First-principles data

Crystal, Space group, System, Functional, Remark, Result
amorphous SiO2 with 4.1 OH per nm², -, "reaction O-H* + O-Nb(OEt)4* → (O)2Nb(OEt)3* + EtOH (later ligand exchange; following O-H* + Nb(OEt)5 → O-Nb(OEt)4* + EtOH; the grafted Nb is bonded to one O and one OH of the surface), 1.45 nm² cell", RPBE//r²SCAN+rVV10, r2SCAN+rVV10 missed its lab check on barriers; one patch of a glass that a learned potential made, "barrier height ΔE‡ 0.37 eV; reverse activation energy relative to the adsorbed products 0.79 eV; overall barrier for reaction and desorption, taken as the largest uphill energy difference from any earlier to any later state 0.37 eV"
Si dangling bond (backed by three N) near the SiO2/Si3N4 interface, -, "2.0 Å into the amorphous Si3N4 from interface 1, total charge +1, reaction: Si-H → bare Si + H on a nearby anion", HISS, one path at one site in one model; may include a change elsewhere in the stack; not checked against measurements, reverse reaction barrier 0.96 eV
reaction Ru(tmm)(CO)3* → Ru(CO)3* + tmm* on Al-terminated RuAl(100) precovered with 14.9 Al per nm², -, "1.61 nm² cell, tmm: trimethylenemethane", RPBE//rev-vdW-DF2, "the barrier may be far too high, as the path may not begin at the reactant's lowest pose; the surface itself rearranges; the layer is metastable; the path may rise further; only an estimate, as no saddle converged", apparent activation energy relative to the gas-phase reactant 1.15 eV
single Co atom adsorbed on the Rh(111) surface at a biaxial tensile strain of 1.5%, -, -, transition-state theory on PBEsol, not checked against measurements, single-path hopping rate in the most favorable direction at 25 °C 2.3e+08 s⁻¹; single-path hopping rate in the most favorable direction at 100 °C 1.6e+09 s⁻¹; single-path hopping rate in the most favorable direction at 250 °C 1.4e+10 s⁻¹; single-path hopping rate in the most favorable direction at 400 °C 4.8e+10 s⁻¹
activated complex in the gas-phase conversion of HfI4 and Si(OH)(CH3)(OSiH3)2 into Hf(OSi(CH3)(OSiH3)2)I3 and HI, -, singlet path; second reactant: a molecular model of a silanol beside a methyl; surface modeled: a low-k organosilicate, ωB97X-D3(BJ), "another of the model's groups binds in the highest saddle, which may lie too low", length of the additional Hf-O bond between the two reactants 2.31 angstrom; Hf-O Mayer bond order (extra bond between the reactants) 0.32; sum of Hirshfeld charges on the atoms of the first reactant 0.03 e
"MgCl2 on PtS2 (antiparallel heterobilayer, AbC BaC stacking)", -, "stacking sequence read from the bottom up, capital letters denote anions, lattice-matched by strain", HSE06-D3(BJ) on r²SCAN+rVV10 geometries, not checked against measurements, electrostatic potential jump from the vacuum below to the vacuum above 109.8 mV
InAs, F-43m, "under a constant hydrostatic tension of 2 GPa, in shear on (111) along [11-2], other stresses relaxed, stress and strain counted from the hydrostatic state", r²SCAN, -, In-As bond length (most elongated bond of this type) under a shear strain of 0% 2.679 angstrom; In-As bond length (most elongated bond of this type) under a shear strain of 1.4% 2.680 angstrom; In-As bond length (most elongated bond of this type) under a shear strain of 3.5% 2.681 angstrom; In-As bond length (most elongated bond of this type) under a shear strain of 7% 2.684 angstrom; In-As bond length (most elongated bond of this type) under a shear strain of 10.5% 2.689 angstrom; In-As bond length (most elongated bond of this type) under a shear strain of 14% 2.696 angstrom
gaseous RhCp2, -, name: bis(cyclopentadienyl)rhodium, binary-encounter-Bethe (BEB) theory on G0W0 levels//ωB97X-D3(BJ), not checked against measurements, σ_max (total electron-impact ionization) 32.9 Å²; electron ionization (EI) cross-section peak energy 70 eV
"GaMe3 adsorbed on GaN(10-10), with one OH on each top Ga and one H on each top N", -, "adsorbed without dissociation, 1.01/nm²", RPBE-D3//r²SCAN+rVV10, not checked against measurements, Ead (negative values indicate attraction to the surface) -0.75 eV
CoAl, Pm-3m, "under a constant hydrostatic tension of 2 GPa, in tension along [111], other stresses relaxed, stress and strain counted from the hydrostatic state", r²SCAN, "run without spin, though a magnetic state lies lower at the highest stress", minimum Co–Al distance at maximum stress among atoms that are neighbors in the unstrained crystal 2.44 angstrom; largest separation of initially neighbouring cobalt and aluminum atoms at the highest stress reached 3.06 angstrom; min. Co-Co distance at max. stress (neighbors defined at zero strain) 3.01 angstrom; largest separation of initially neighboring cobalt atoms at the highest stress reached 3.01 angstrom; min. Al-Al distance at max. stress (neighbors defined at zero strain) 3.01 angstrom; largest separation of initially neighboring aluminum atoms at the highest stress reached 3.01 angstrom
Si-O bond breaking by H3PO4(aq) plus H3O⁺(aq) in SiO2 modeled as a Si(OH)2F-OSiH3 cluster, -, "reactants plus 3 explicit H2O, preformed etchant complex conc. 1 M, associative mechanism", LC-ωPBE-D3(BJ)/SMD//B3LYP-D4, this method missed its lab check, "activation free energy from the separated reactants to the first transition state (Si–O bond formation) at 25 °C 49.4 kJ mol⁻¹; ΔG of the first intermediate (adduct) vs. separated reactants at 25 °C 29.3 kJ mol⁻¹; G(INT2, adduct) − G(separated reactants) at 25 °C 68.8 kJ mol⁻¹; relative Gibbs energy of the post-reaction complex (25 °C, separated reactants as zero) 37.2 kJ mol⁻¹"
intermediate species in the vapor-phase ligand exchange of Rh(C2H5)2Cl with Zn(C2H5)2 producing Rh(C2H5)3 and Zn(C2H5)Cl, -, "singlet, containing both reactant and product bonds, off the reaction pathway", PW6B95-D3(BJ)//ωB97X-D3(BJ), not checked against measurements, "H(298 K) − ΣH(free reactants, 298 K) -78.0 kJ mol⁻¹"
low-density a-InGaZnO4 (ρ = 4.75 g/cm³), -, "O atom (bonded to 1 In and 3 Zn; 3.15 Å from the defect) at two interstitial H from a split H2 (charge 0; as one H on metal and a hydroxyl; the metals nearest to either H are Zn at 1.9 Å, In at 1.9 Å, Ga at 2.4 Å, In at 2.5 Å and Zn at 3.2 Å)", r²SCAN, not checked against measurements; a learned potential made the glass; with the core hole its sign may differ, "initial-state O 1s binding energy relative to the average for oxygen in the defect-free film -0.18 eV; ΔEB(O 1s, initial state) with respect to the same site in the defect-free cell -0.36 eV"
nonpolar o-phase (Pbcn) Hf0.5Zr0.5O2 (110) film with 4 layers of metal ions and vacuum on both sides, -, "indexed using lattice parameters 5.0, 5.7 and 5.2 Å, alternating planes of hafnium and zirconium, uptake of 3 H2O per 39 Å² cell on each face", one-shot HSE06 on r²SCAN+rVV10 orbitals and geometries, not checked against measurements, parent bulk phase energy with the monoclinic (P21/c) bulk set to zero 82.6 meV per cation
second transition state in the aqueous cleavage of the Si-O bond of Si(NH2)2(OH)-OSiH3 (a cluster model of silicon oxynitride) by two HF, -, "3 further explicit waters, etchant at 1 mol/L, its parts already together, associative path; at this point: 2 H transfers", ωB97M-V/SMD//B3LYP-D4, -, bond order (Wiberg) of the Si–O linkage to the departing fragment 0.70; IAO atomic charge at the Si centre 1.88 e; intrinsic atomic orbital (IAO) charge of the departing oxygen -1.02 e
cubic indium(III) oxide, -, "Sn_In–Va_O center, In site, CN = 6 (O), d_avg = 2.19 Å, M = 1 μB (q = +2), 0 μB (q = +1)", r²SCAN, one charge is never the lowest (negative U); the pair isn't bound at some charges; this method missed its lab check, (+2/+1) level relative to the valence band maximum 1.29 eV; (+2/+1) level's depth below the conduction band minimum 0.38 eV